Simulation summary

monoclinic Ga$_3$AlIn$_6$P$_{10}$ [C2, no. 5]
functional: DFT-LDA
remark: doubtful: it includes the strain energy of another functional's geometry
formation energy referenced to the I$\bar{4}$m2 phases of In$_3$Ga$_2$P$_5$ and In$_3$Al$_2$P$_5$: 0.529 meV atom⁻¹

rhombohedral CuRb$_2$Cs$_3$Sb$_2$ [R$\bar{3}$m, no. 166]
functional: HSE06 hybrid DFT
calculated bandgap energy: 1.52 eV

KMgSbBr6 [P312]
functional: OFR2
remark: doubtful
hole effective mass (harmonic mean over directions): 4.629 m_0

trigonal Mo$_3$TiS$_4$Se$_4$ [P3m1, no. 156], neutral missing Se atom (site 1 of 4), 36-atom host supercell, chemical potentials taken from the elemental phases
functional: r2SCAN+D3(BJ)
formation enthalpy: 3.14 eV

triclinic Sn$_{13}$Co$_2$ [P$\bar{1}$, no. 2], Pb-for-Sn substitution (site 1 of 7), site fraction 1/26
functional: HSE06 hybrid DFT
DOS near E$_F$ (about ±0.4 eV): 0.328 states/eV per atom

Cu3N [Pm-3m], Ti substituting for Cu, 1 in 24
functional: SOGGA
largest local magnetic moment (spin contribution): 0.582 μB

TiAlNb2C4 [C2/m], (010) surface, 6.2 Å film
functional: r2SCAN meta-GGA
electron work function: 3.81 eV

Ta5Nb3C2N2 [P3m1]
functional: optB88-vdW
DOS near E$_F$ (about ±0.4 eV): 0.386 states/eV per atom